Calculated properties

According to r2SCAN, AcCmV$_2$O$_8$ in No. 119 has an effective density of valence states at 300 K of 2.8e+20 per cm³, a distance to the next valence band of its spin of 0.00 eV and a distance to the valence top of the other spin of 0.49 eV.
At the r2SCAN+U level, ZnGa2VO6 in C2/c shows a volume of 11.4 Å³/atom.
According to r2SCAN+rVV10, LaIn$_3$Cl$_6$ (lanthanum indium chloride) in No. 14 has a calculated least direct gap of 3.24 eV.
According to r2SCAN, NiTeSe$_3$ in No. 12 has a permittivity at 633 nm (ε1) of -0.99 and a permittivity at 633 nm (ε2) of 19.
According to r2SCAN shifted to the HSE06 gap, Na$_5$AlO$_4$ (pentasodium aluminate) in No. 59 has a refractive index at long wavelengths of 1.56, an electronic permittivity of 2.44, a refractive index at 589 nm of 1.59, a birefringence at long wavelengths of 0.022, a birefringence at 589 nm of 0.024 and a Abbe number of 29.
According to r2SCAN with spin–orbit coupling, intermetallic ScHfCo$_4$ in No. 216 has a spin magnetisation of 0.58 T.
At the r2SCAN level, KOH (potassium hydroxide) in No. 14 shows a mean Bader basin volume (K) of 19.7 Å³, a mean Bader basin volume (O) of 19.0 Å³ and a mean Bader basin volume (H) of 2.1 Å³.
According to r2SCAN, Au$_4$In$_3$Sb (gold indium antimonide) in No. 25 has a plasma frequency of 6.40 eV, a rms Fermi velocity of 10.3 ×10⁵ m/s, a resistivity times mean free path of 12.9 ×10⁻¹⁶ Ω m², a lowest plasma frequency of 5.25 eV, a highest plasma frequency of 7.08 eV and a resistivity times mean free path along best axis of 10.7 ×10⁻¹⁶ Ω m².
According to r2SCAN, HfTiN2 in R-3m has a plasma frequency of 6.98 eV, a rms Fermi velocity of 7.12 ×10⁵ m/s, a resistivity times mean free path of 7.51 ×10⁻¹⁶ Ω m², a lowest plasma frequency of 6.27 eV, a highest plasma frequency of 7.31 eV and a resistivity times mean free path along best axis of 7.03 ×10⁻¹⁶ Ω m².
According to r2SCAN, intermetallic Ag$_2$AuGa$_2$ in No. 15 has a permittivity at 633 nm (ε1) of -16 and a permittivity at 633 nm (ε2) of 26.
At the r2SCAN level, Sm-type thulium shows a permittivity at 633 nm (ε1) of -1.5 and a permittivity at 633 nm (ε2) of 20.
According to r2SCAN, Sr2AmOsO6 in P21/c has a net moment of 0.30 μB/atom.
At the r2SCAN+rVV10 level, C15H19AgBrN3O in P-1 shows a nearest neighbours (C–H) of 1.08 Å, a nearest neighbours (C–O) of 1.22 Å, a nearest neighbours (C–N) of 1.30 Å, a nearest neighbours (C–C) of 1.39 Å, a nearest neighbours (Ag–C) of 2.08 Å and a nearest neighbours (Ag–Br) of 2.52 Å.
At the r2SCAN+U shifted to the HSE06 gap level, Rb$_3$MgNi$_2$F$_9$ (rubidium magnesium nickel fluoride) in No. 164 shows an onset of direct absorption at 1 per μm of 6.75 eV, a calculated onset above band gap of 0.35 eV, an onset of direct absorption at 10 per μm of 6.93 eV, a direct absorption at 589 nm of 0.00 per μm and an efficiency of an ideal solar cell 0.5 μm thick by direct absorption of 0.0 %.
According to r2SCAN, Y2MgPtO6 in R3 has a bulk over shear modulus of 2.15, a longitudinal sound speed of 5.52 km/s, a transverse sound speed of 2.96 km/s, a mean sound speed of 3.30 km/s, a Debye temperature of 430 K and a minimum lattice thermal conductivity of 1.2 W/(m K).
At the r2SCAN level, intermetallic YMgZr$_2$ in No. 99 shows a mean Bader basin volume (Y) of 22.9 Å³, a mean Bader basin volume (Mg) of 19.1 Å³ and a mean Bader basin volume (Zr) of 29.6 Å³.
At the r2SCAN+U level, CoGaTeO$_6$ in No. 102 shows a net moment of 0.00 μB/atom.
According to r2SCAN, Ti2WRh9 in R3m has a mean Bader charge (Ti) of 1.55 e, a mean Bader charge (W) of 1.07 e and a mean Bader charge (Rh) of -0.46 e.
According to r2SCAN, Rh$_4$Cu$_3$Sb (rhodium copper antimonide) in No. 139 has a reflectance (450 nm) of 53 %, a reflectance (550 nm) of 57 %, a reflectance (633 nm) of 56 % and a reflectance (650 nm) of 56 %.
At the r2SCAN level, W$_5$N$_6$ (tungsten nitride) in No. 193 shows a states at the Fermi level per eV per atom of its element (W 5d) of 0.12 and a states at the Fermi level per eV per atom of its element (N 2p) of 0.022.
At the r2SCAN level, Hf3Zr2Al in Cmmm shows a states at the Fermi level per eV per atom of its element (Hf 5d) of 0.94, a states at the Fermi level per eV per atom of its element (Zr 4d) of 1.04 and a states at the Fermi level per eV per atom of its element (Al 3p) of 0.23.
According to r2SCAN, Sr$_2$Zn$_2$Sb$_2$O in No. 194 has an electron mass (in the ab plane) of 0.21 m_e and an electron mass (along c) of 0.77 m_e.
According to r2SCAN+rVV10, Cs2Cu2USe4 in #12 has a field gradient Vzz (Cs) of -9.24 ×10²¹ V/m², a field gradient's asymmetry (Cs) of 0.02, a quadrupole coupling size (Cs) of 0.766 MHz, a highest NQR line (Cs) of 0.164 MHz, a field gradient Vzz (Cu) of -1.45 ×10²¹ V/m² and a field gradient's asymmetry (Cu) of 0.64.
At the r2SCAN level, CsBa$_2$Mn$_2$H$_{11}$ (cesium barium manganese hydride) in No. 139 shows a net moment of 0.50 μB/atom.